Computed values

FeMgO12Ta4 (space group Cmmm) | r²SCAN | net spin moment: 0.00 Bohr magnetons per atom
HfTi2C (space group Cmmm) | r²SCAN | net spin moment: 0.00 Bohr magnetons per atom
CaO8V4 (space group Cm) | r2SCAN+U | bulk modulus B: 65 GPa
Bi2CaN5SrZr10 (space group Cmcm) | r²SCAN | E_f: -1.27 eV atom⁻¹
Li20Al4H7F25 (space group R3) | r²SCAN | E_f: -2.72 eV atom⁻¹
BCa2HN2 (space group P4/nmm) | r²SCAN | net spin moment: 0.00 Bohr magnetons per atom
ThTcGaH2 (space group Cmcm) | r²SCAN | net spin moment: 0.00 Bohr magnetons per atom
P4S12Si9 (space group P-43m), spin polarization neglected | HSE06 | cell volume per atom: 46.5 Å3/atom
Co2Cr3O12 (space group P213), (100)-oriented surface, on: cation | r²SCAN | ΔE_ads(CO) at a metal/metalloid cation site: -1.13 eV | ΔE_ads(H2O) at a metal/metalloid cation site: -1.39 eV | E_ads(CO) − E_ads(H2O) on a metal or metalloid ion: 0.26 eV
dilanthanum triselenide (space group Pnma) | HSE06 | calculated bandgap: 1.30 eV [measured: La2Se3 (I-43d): band gap 2.3 eV]
As3Be4Cs (space group R-3m) | r2SCAN+rVV10 | E_f: -0.29 eV atom⁻¹
CoGa2 (space group P4/mmm) | r²SCAN | calculated bandgap: 0.00 eV
LaPt3Se4 (space group Pm-3n) | LDA | bulk modulus B: 121 GPa
Be3N3Ta (space group P-6m2) | r2SCANh | calculated bandgap: 2.20 eV
In4S6Se2Zr (space group R3m), point defect Ag_i | r2SCAN+rVV10 (remark: may include the filling of a band) | Ag binding energy (one added atom): -0.34 eV
GaMg18Ni8Sb8Te12Zn (space group Pm) | r2SCAN+rVV10 | E_f: -0.67 eV atom⁻¹
Li2Te·2H2O (space group Cmmm), (010)-oriented surface | r2SCAN+rVV10 | E_surf: 0.39 J m-2
Ba24AgIn16P31 (space group P1) | r²SCAN | density: 4.68 g/cc | E_hull (compound itself excluded from the hull): 21 meV per atom | cohesive energy: 3.70 eV atom⁻¹
Ni2O7Y2 (space group Fd-3m) | r²SCAN | net spin moment: 0.00 Bohr magnetons per atom
Ba2LaO6Ta (space group P21/c) | HSE06 | E_f: -3.19 eV atom⁻¹
Sc3S4 (space group R-3m), (0001) surface | r2SCAN+rVV10 | E_surf: 0.14 J m-2
GeMg3Ru8V4 (space group Pm-3m) | PBEsol | net spin moment: 0.00 Bohr magnetons per atom
BaCaGa2GeO8Zn (space group Pc) | r²SCAN | net spin moment: 0.00 Bohr magnetons per atom
mercury thioindate thiospinel, (110)-oriented surface | r²SCAN (remark: may be polar) | E_surf: 0.49 J m-2